Formula & Symmetry & Functional & Density of states within about 0.2 eV of the Fermi level [states/eV per atom] & Shear modulus (Hill average) [GPa] & Young's modulus (Hill average) [GPa] & Poisson's ratio (Hill average) & Longitudinal speed of sound in a polycrystal [km/s] & Transverse speed of sound in a polycrystal [km/s] \\
\hline
Ni$_{5}$Ti & Cmmm, #65 & GGA-PBEsol & 1.050 & 94.64 & 248.3 & 0.312 & 6.341 & 3.315 \\